r2SCAN run on BiF6KLi [P-31c] finished: electron DOS mass m_de = 6.3 m_e, N_C (300 K) = 4e+20 cm^-3, effective mass of holes = 13 m_e